amorphous In-Ga oxide (In:Ga = 1:2), O atom (bonded to 1 In and 2 Ga; 2.50 Å from the defect) at interstitial H (charge -1; as H on metal; nearest metals Ga at 1.6 Å, Ga at 2.2 Å, Ga at 2.6 Å, In at 2.8 Å and Ga at 3.1 Å) / HSE06 on r2SCAN geometries (remark: such values missed their lab check; a learned potential made the glass; usually not the lowest form at this charge) / ¹⁷O quadrupole coupling constant (C_Q): 6.49 MHz